Formula; Case; Theory; Remark; Standard free energy change ΔG° at 25 °C [kJ mol⁻¹]
the aqueous conversion of [In(C3H4N2)(H2O)5]³⁺ (octahedral, singlet, ligand bound by 1 ring N, protonated at ring N) to [In(C3H4N2)(H2O)7]³⁺ (dodecahedral, singlet, ligand bound by 1 ring N, protonated at ring N); "balanced by liquid water; ligand, in any protonation state: imidazole"; PBE0-D3(BJ)/SMD//B3LYP-D4 with no outer waters; not checked against measurements; 45.5
aqueous conversion of [CoF3(H2O)2]⁻ (trigonal bipyramidal, quartet) to [CoF3(H2O)3]⁻ (octahedral, quartet); balanced by liquid water; LC-ωPBE-D3(BJ)/SMD//B3LYP-D4 with no outer waters; not checked against measurements; 25.3
aqueous conversion of [Sb(H2SiO4)(OH)2(H2O)]⁻ (seesaw, singlet, ligand bound by 1 O, protonated at O ×2) to [Sb(H3SiO4)(OH)3]⁻ (seesaw, singlet, ligand bound by 1 O, protonated at O ×3); "balanced by liquid water; ligand, in any protonation state: silicate"; r2SCAN-D4/SMD//B3LYP-D4 with no outer waters; not checked against measurements; -7.8
aqueous conversion of [YCl2(OH)(H2O)4] (pentagonal bipyramidal, singlet) to [YCl2(OH)(H2O)5] (dodecahedral, singlet); balanced by liquid water; r2SCAN-D4/SMD//B3LYP-D4 with no outer waters; not checked against measurements; 2.4
the aqueous conversion of [Mn(C3H4N2)(OH)(H2O)4]⁺ (octahedral, sextet, ligand bound by 1 ring N, protonated at ring N) to [Mn(C3H3N2)(H2O)5]⁺ (octahedral, sextet, ligand bound by 1 ring N); "balanced by liquid water; ligand, in any protonation state: imidazole"; ωB97M-V/SMD//B3LYP-D4 with 12 explicit outer waters and a learned potential's vibrations; "not checked against measurements; unsure by about 10 kJ/mol"; 19.0
aqueous conversion of [In(C10H12N2O8)(H2O)2]⁻ (dodecahedral, singlet, ligand bound by 2 amine N and 4 carboxyl O) to [In(C10H12N2O8)(H2O)]⁻ (pentagonal bipyramidal, singlet, ligand bound by 2 amine N and 4 carboxyl O); "balanced by liquid water; ligand, in any protonation state: ethylenediaminetetraacetate"; PBE0-D3(BJ)/SMD//B3LYP-D4 with no outer waters; not checked against measurements; -24.2
the aqueous conversion of [MoO2(C3H3O4)(OH)(H2O)] (distorted octahedral, singlet, ligand bound by 2 carboxyl O, protonated at carboxyl O) to [MoO2(C3H3O4)(OH)(H2O)] (octahedral, singlet, ligand bound by 2 carboxyl O, protonated at carboxyl O); ligand, in any protonation state: malonate; PBE0-D3(BJ)/SMD//B3LYP-D4 with no outer waters; not checked against measurements; -1.9
aqueous conversion of [GaCl3(H2O)] (tetrahedral, singlet) to [GaCl3(H2O)3] (octahedral, singlet); balanced by liquid water; ωB97M-V/SMD//B3LYP-D4 with no outer waters; not checked against measurements; 21.6
aqueous conversion of [ZrCl(OH)2(H2O)3]⁺ (distorted octahedral, singlet) to [ZrCl(OH)2(H2O)4]⁺ (capped octahedral, singlet); balanced by liquid water; PBE0-D3(BJ)/SMD//B3LYP-D4 with no outer waters; not checked against measurements; 26.5
aqueous conversion of [Ce(HO2)3(H2O)3] (roughly tricapped trigonal prismatic, doublet, ligand bound by 3 O and 3 OH, protonated at coordinated O ×3) to [Ce(HO2)3(H2O)] (capped octahedral, doublet, ligand bound by 3 O and 3 OH, protonated at coordinated O ×3); "balanced by liquid water; ligand, in any protonation state: peroxide"; PBE0-D3(BJ)/SMD//B3LYP-D4 with no outer waters; not checked against measurements; -3.4
aqueous conversion of [CrOF4(H2O)] (distorted octahedral, singlet) to [CrOF4] (square pyramidal, singlet); balanced by liquid water; LC-ωPBE-D3(BJ)/SMD//B3LYP-D4 with no outer waters; not checked against measurements; -1.5
aqueous conversion of [Fe(NH3)(OH)(H2O)3]⁺ (trigonal bipyramidal, quintet) to [Fe(NH3)(OH)(H2O)2]⁺ (tetrahedral, quintet); balanced by liquid water; LC-ωPBE-D3(BJ)/SMD//B3LYP-D4 with no outer waters; not checked against measurements; 4.5
aqueous conversion of [CoCl6]³⁻ (octahedral, singlet) to [CoCl6]³⁻ (octahedral, quintet); -; ωB97M-V/SMD//B3LYP-D4 with no outer waters; "not checked against measurements; a closed shell was kept, though an open one is lower"; 2.1
the aqueous conversion of [Zn(HS)(H2O)4]⁺ (distorted trigonal bipyramidal, singlet) to [Zn(HS)(H2O)5]⁺ (octahedral, singlet); "balanced by liquid water; ligand, in any protonation state: sulfide"; r2SCAN-D4/SMD//B3LYP-D4 with no outer waters; not checked against measurements; 8.3
aqueous conversion of [Cu(OH)(H2O)5]⁺ (octahedral, doublet) to [Cu(OH)(H2O)4]⁺ (square pyramidal, doublet); balanced by liquid water; PBE0-D3(BJ)/SMD//B3LYP-D4 with no outer waters; not checked against measurements; -1.6
aqueous conversion of [Zr(C5H7O2)(OH)3(H2O)] (distorted octahedral, singlet, ligand bound by 2 carbonyl O) to [Zr(C5H7O2)(OH)3] (trigonal bipyramidal, singlet, ligand bound by 2 carbonyl O); "balanced by liquid water; ligand, in any protonation state: acetylacetonate"; r2SCAN-D4/SMD//B3LYP-D4 with no outer waters; not checked against measurements; 19.7
aqueous conversion of [Ni(CH3O3S)(H2O)5]⁺ (octahedral, triplet, ligand bound by 1 sulfuryl O) to [Ni(CH3O3S)(H2O)4]⁺ (octahedral, triplet, ligand bound by 2 sulfuryl O); "balanced by liquid water; ligand, in any protonation state: methanesulfonate"; r2SCAN-D4/SMD//B3LYP-D4 with no outer waters; not checked against measurements; 23.1
aqueous conversion of [VO2(C4H6O6)(H2O)3]⁺ (distorted octahedral, singlet, ligand bound by 1 carboxyl O, protonated at alcohol O ×2 and carboxyl O ×2) to [VO(C4H5O6)(OH)(H2O)2]⁺ (octahedral, singlet, ligand bound by 1 alcohol O and 1 carboxyl O, protonated at alcohol O and carboxyl O ×2); "balanced by liquid water; ligand, in any protonation state: L-tartrate"; ωB97M-V/SMD//B3LYP-D4 with no outer waters; not checked against measurements; -16.0
the aqueous conversion of [Ag(C2O4)(H2O)2]⁻ (roughly tetrahedral, singlet, ligand bound by 2 carboxyl O) to [Ag(C2O4)(H2O)]⁻ (T-shaped, singlet, ligand bound by 2 carboxyl O); "balanced by liquid water; ligand, in any protonation state: oxalate"; r2SCAN-D4/SMD//B3LYP-D4 with no outer waters; not checked against measurements; 2.1
aqueous conversion of [Fe(H3SiO4)(H2O)5]⁺ (octahedral, quintet, ligand bound by 1 O, protonated at O ×3) to [Fe(H3SiO4)(H2O)4]⁺ (trigonal bipyramidal, quintet, ligand bound by 1 O, protonated at O ×3); "balanced by liquid water; ligand, in any protonation state: silicate"; LC-ωPBE-D3(BJ)/SMD//B3LYP-D4 with no outer waters; not checked against measurements; -1.6
aqueous conversion of [SiO(C2H5O2)(OH)2]⁻ (tetrahedral, singlet, ligand bound by 1 alcohol O, protonated at alcohol O) to [Si(C2H4O2)(OH)3]⁻ (trigonal bipyramidal, singlet, ligand bound by 2 alcohol O); "balanced by liquid water; ligand, in any protonation state: ethylene glycol"; r2SCAN-D4/SMD//B3LYP-D4 with no outer waters; not checked against measurements; 2.7
aqueous conversion of [Al(HCO3)(OH)(H2O)4]⁺ (octahedral, singlet, ligand bound by 1 O, protonated at O) to [Al(HCO3)(OH)(H2O)3]⁺ (trigonal bipyramidal, singlet, ligand bound by 1 O, protonated at O); "balanced by liquid water; ligand, in any protonation state: carbonate"; r2SCAN-D4/SMD//B3LYP-D4 with no outer waters; not checked against measurements; 18.8
aqueous conversion of [Zn(CH2N5)2(H2O)4] (octahedral, singlet, ligand bound by 2 ring N) to [Zn(CH2N5)2(H2O)2] (tetrahedral, singlet, ligand bound by 2 ring N); "balanced by liquid water; ligand, in any protonation state: 5-aminotetrazolate"; ωB97M-V/SMD//B3LYP-D4 with 12 explicit outer waters and a learned potential's vibrations; "not checked against measurements; unsure by about 10 kJ/mol"; 7.0
aqueous conversion of [Ti(H2PO2)(OH)3(H2O)2] (distorted octahedral, singlet, ligand bound by 1 O) to [Ti(H2PO2)(OH)3] (tetrahedral, singlet, ligand bound by 1 O); "balanced by liquid water; ligand, in any protonation state: hypophosphite"; ωB97M-V/SMD//B3LYP-D4 with no outer waters; not checked against measurements; 14.9
aqueous conversion of [BiCl(H2O)7]²⁺ (dodecahedral, singlet) to [BiCl(H2O)6]²⁺ (pentagonal bipyramidal, singlet); balanced by liquid water; LC-ωPBE-D3(BJ)/SMD//B3LYP-D4 with no outer waters; not checked against measurements; 8.1
aqueous conversion of [RuOF4(H2O)] (octahedral, triplet) to [RuOF4(H2O)] (octahedral, singlet); -; LC-ωPBE-D3(BJ)/SMD//B3LYP-D4 with no outer waters; not checked against measurements; 1.5
aqueous conversion of [Si(C4H4O5)(OH)2(H2O)] (trigonal bipyramidal, singlet, ligand bound by 1 alcohol O and 1 carboxyl O, protonated at carboxyl O) to [Si(C4H5O5)(OH)3] (tetrahedral, singlet, ligand bound by 1 alcohol O, protonated at carboxyl O ×2); "balanced by liquid water; ligand, in any protonation state: L-malate"; ωB97M-V/SMD//B3LYP-D4 with no outer waters; not checked against measurements; -9.5
the aqueous conversion of [Ru(C2O4)(H2O)4]⁺ (octahedral, doublet, ligand bound by 2 carboxyl O) to [Ru(C2HO4)(OH)(H2O)4]⁺ (octahedral, doublet, ligand bound by 1 carboxyl O, protonated at carboxyl O); "balanced by liquid water; ligand, in any protonation state: oxalate"; PBE0-D3(BJ)/SMD//B3LYP-D4 with no outer waters; not checked against measurements; 26.9
aqueous conversion of [Ni(NO3)3(H2O)3]⁻ (octahedral, triplet, ligand bound by 3 O) to [Ni(NO3)3(H2O)2]⁻ (octahedral, triplet, ligand bound by 4 O); "balanced by liquid water; ligand, in any protonation state: nitrate"; LC-ωPBE-D3(BJ)/SMD//B3LYP-D4 with no outer waters; not checked against measurements; -0.4
the aqueous conversion of [Fe(C5HF6O2)(H2O)4]²⁺ (octahedral, sextet, ligand bound by 2 carbonyl O) to [Fe(C5HF6O2)(H2O)5]²⁺ (octahedral, sextet, ligand bound by 1 carbonyl O); "balanced by liquid water; ligand, in any protonation state: hexafluoroacetylacetonate"; LC-ωPBE-D3(BJ)/SMD//B3LYP-D4 with no outer waters; not checked against measurements; 28.9
the aqueous conversion of [Mn(C3H4N2)(H2O)5]²⁺ (octahedral, sextet, ligand bound by 1 ring N, protonated at ring N) to [Mn(C3H4N2)(H2O)6]²⁺ (pentagonal bipyramidal, sextet, ligand bound by 1 ring N, protonated at ring N); "balanced by liquid water; ligand, in any protonation state: pyrazole"; PBE0-D3(BJ)/SMD//B3LYP-D4 with no outer waters; not checked against measurements; 28.5
the aqueous conversion of [Mn(OH)3(H2O)2]⁻ (trigonal bipyramidal, sextet) to [Mn(OH)3(H2O)]⁻ (tetrahedral, sextet); balanced by liquid water; ωB97M-V/SMD//B3LYP-D4 with 12 explicit outer waters and a learned potential's vibrations; "not checked against measurements; unsure by about 10 kJ/mol"; 7.0